First-principles data

- tetragonal Ga2AgTi (space group P4/mmm): r2SCAN (remark: metallic, and in good metals electrons carry most of the heat) B/G ratio 2.13, v_l 4.97 km s⁻¹, transverse wave speed c_T 2.67 km s⁻¹, average sound speed v_avg 2.98 km s⁻¹, θ_Debye 353 K, minimum phonon thermal conductivity 0.91 W m⁻¹ K⁻¹
- orthorhombic In4PtRhY2 (space group Amm2): r2SCAN (remark: metallic, and in good metals electrons carry most of the heat) B/G ratio 2.66, v_l 4.07 km s⁻¹, transverse wave speed c_T 2.04 km s⁻¹, average sound speed v_avg 2.29 km s⁻¹, θ_Debye 244 K, minimum phonon thermal conductivity 0.58 W m⁻¹ K⁻¹
- Ba4GeSiS8 (space group Pmc21): r2SCAN+rVV10 B/G ratio 2.40, v_l 3.92 km s⁻¹, transverse wave speed c_T 2.03 km s⁻¹, average sound speed v_avg 2.27 km s⁻¹, θ_Debye 227 K, minimum phonon thermal conductivity 0.50 W m⁻¹ K⁻¹
- tetragonal RuNi4Sc5 (space group P4/mmm): r2SCAN (remark: metallic, and in good metals electrons carry most of the heat) B/G ratio 2.32, v_l 5.71 km s⁻¹, transverse wave speed c_T 2.99 km s⁻¹, average sound speed v_avg 3.34 km s⁻¹, θ_Debye 397 K, minimum phonon thermal conductivity 1.0 W m⁻¹ K⁻¹
- tetragonal AlGaSr (space group P4/nmm): r2SCAN (remark: metallic, and in good metals electrons carry most of the heat) B/G ratio 1.28, v_l 4.55 km s⁻¹, transverse wave speed c_T 2.81 km s⁻¹, average sound speed v_avg 3.10 km s⁻¹, θ_Debye 317 K, minimum phonon thermal conductivity 0.66 W m⁻¹ K⁻¹
- cubic Au3Sc3Sb4 (space group I-43d): r2SCAN B/G ratio 2.57, v_l 3.90 km s⁻¹, transverse wave speed c_T 1.97 km s⁻¹, average sound speed v_avg 2.21 km s⁻¹, θ_Debye 234 K, minimum phonon thermal conductivity 0.55 W m⁻¹ K⁻¹
- Ca2TiO4 (space group I4/mmm): r2SCAN B/G ratio 1.70, v_l 8.67 km s⁻¹, transverse wave speed c_T 4.97 km s⁻¹, average sound speed v_avg 5.52 km s⁻¹, θ_Debye 711 K, minimum phonon thermal conductivity 1.9 W m⁻¹ K⁻¹
- Ba3SrAg4 (space group Pm): r2SCAN (remark: metallic, and in good metals electrons carry most of the heat) B/G ratio 2.05, v_l 2.73 km s⁻¹, transverse wave speed c_T 1.48 km s⁻¹, average sound speed v_avg 1.65 km s⁻¹, θ_Debye 151 K, minimum phonon thermal conductivity 0.30 W m⁻¹ K⁻¹
- AgMgScF6 (space group P-31c): r2SCAN B/G ratio 3.12, v_l 4.39 km s⁻¹, transverse wave speed c_T 2.08 km s⁻¹, average sound speed v_avg 2.34 km s⁻¹, θ_Debye 289 K, minimum phonon thermal conductivity 0.82 W m⁻¹ K⁻¹
- tetragonal SnGa2Ni9 (space group P4/mmm): r2SCAN (remark: metallic, and in good metals electrons carry most of the heat) B/G ratio 2.19, v_l 5.79 km s⁻¹, transverse wave speed c_T 3.09 km s⁻¹, average sound speed v_avg 3.45 km s⁻¹, θ_Debye 454 K, minimum phonon thermal conductivity 1.3 W m⁻¹ K⁻¹
- monoclinic TmLaS3 (space group P21/m): r2SCAN B/G ratio 2.08, v_l 4.79 km s⁻¹, transverse wave speed c_T 2.60 km s⁻¹, average sound speed v_avg 2.90 km s⁻¹, θ_Debye 302 K, minimum phonon thermal conductivity 0.68 W m⁻¹ K⁻¹
- ThSiSe (space group I4/mmm): r2SCAN (remark: metallic, and in good metals electrons carry most of the heat) B/G ratio 1.62, v_l 4.69 km s⁻¹, transverse wave speed c_T 2.73 km s⁻¹, average sound speed v_avg 3.03 km s⁻¹, θ_Debye 314 K, minimum phonon thermal conductivity 0.68 W m⁻¹ K⁻¹
- hexagonal WCrLa3O6S3 (space group P63/m): r2SCAN B/G ratio 1.85, v_l 5.37 km s⁻¹, transverse wave speed c_T 3.01 km s⁻¹, average sound speed v_avg 3.35 km s⁻¹, θ_Debye 402 K, minimum phonon thermal conductivity 1.0 W m⁻¹ K⁻¹
- tetragonal Al2AgLiSe4 (space group I-4): r2SCAN B/G ratio 2.51, v_l 4.20 km s⁻¹, transverse wave speed c_T 2.14 km s⁻¹, average sound speed v_avg 2.40 km s⁻¹, θ_Debye 248 K, minimum phonon thermal conductivity 0.57 W m⁻¹ K⁻¹
- orthorhombic tetralithium silicate (space group Cmcm): r2SCAN B/G ratio 1.64, v_l 8.46 km s⁻¹, transverse wave speed c_T 4.91 km s⁻¹, average sound speed v_avg 5.45 km s⁻¹, θ_Debye 783 K, minimum phonon thermal conductivity 2.4 W m⁻¹ K⁻¹
- orthorhombic Mn2MgB6 (space group Immm): r2SCAN (remark: metallic, and in good metals electrons carry most of the heat) B/G ratio 1.53, v_l 9.06 km s⁻¹, transverse wave speed c_T 5.36 km s⁻¹, average sound speed v_avg 5.93 km s⁻¹, θ_Debye 854 K, minimum phonon thermal conductivity 2.6 W m⁻¹ K⁻¹